Computed values

optB88-vdW//rev-vdW-DF2 run on Al(CH₃)Cl₂ adspecies on the Al termination of NiAl(100) (remark: the same calculation in rev-vdW-DF2 missed its lab check on binding energies) finished: harmonic free energy of adsorption at 10 Pa and 200 °C = -1.32 eV, harmonic free energy of adsorption at 10 Pa and 300 °C = -1.05 eV, harmonic free energy of adsorption at 10 Pa and 400 °C = -0.79 eV
r2SCAN+rVV10//rev-vdW-DF2 run on NO adsorbed on Rh(100) (remark: the same calculation in rev-vdW-DF2 missed its lab check on binding energies) finished: harmonic free energy of adsorption at 10 Pa and 200 °C = -1.61 eV, harmonic free energy of adsorption at 10 Pa and 300 °C = -1.37 eV, harmonic free energy of adsorption at 10 Pa and 400 °C = -1.13 eV
RPBE//rev-vdW-DF2 run on CHCOH adsorbed on Al/Cu-terminated η2-CuAl(001) (axes b < c < a) (remark: the same calculation in rev-vdW-DF2 missed its lab check on binding energies) finished: harmonic free energy of adsorption at 10 Pa and 200 °C = -0.72 eV, harmonic free energy of adsorption at 10 Pa and 300 °C = -0.45 eV, harmonic free energy of adsorption at 10 Pa and 400 °C = -0.18 eV
optB88-vdW//rev-vdW-DF2 run on CpH adsorbed on Al-terminated Ni₂Al₃(101̄1) (remark: the same calculation in rev-vdW-DF2 missed its lab check on binding energies) finished: harmonic free energy of adsorption at 10 Pa and 200 °C = -0.65 eV, harmonic free energy of adsorption at 10 Pa and 300 °C = -0.37 eV, harmonic free energy of adsorption at 10 Pa and 400 °C = -0.10 eV
optB88-vdW//rev-vdW-DF2 run on N(CH₃)₃ on the θ-CuAl₂(101) surface terminated by Al and Cu (remark: the same calculation in rev-vdW-DF2 missed its lab check on binding energies) finished: harmonic free energy of adsorption at 10 Pa and 200 °C = 0.17 eV, harmonic free energy of adsorption at 10 Pa and 300 °C = 0.42 eV, harmonic free energy of adsorption at 10 Pa and 400 °C = 0.66 eV
r2SCAN+rVV10//rev-vdW-DF2 run on CH₃CHNH adsorbed on the Pt (111) facet (remark: the same calculation in rev-vdW-DF2 missed its lab check on binding energies) finished: harmonic free energy of adsorption at 10 Pa and 200 °C = -0.44 eV, harmonic free energy of adsorption at 10 Pa and 300 °C = -0.15 eV, harmonic free energy of adsorption at 10 Pa and 400 °C = 0.13 eV